1. heavily doped GaAs (F-43m) with 1.56% substitution of Ga by Y ([Y] = 3.4×10²⁰ cm⁻³), periodically repeated neutral dopants, lattice constants fixed at the undoped r2SCAN values, no SOC: LAK on r2SCAN geometries (remark: not checked against measurements) center of the conduction-band Y d level relative to the valence band edge 2.39 eV, lowest energy of the yttrium d level in the conduction band, referenced to the top of the valence band 2.06 eV, upper edge of the Y d level in the conduction band relative to the VBM 2.62 eV, electron filling of the yttrium d level resonant with the conduction band 0.0 %, Y contribution to the Y d-derived level in the conduction band 35 %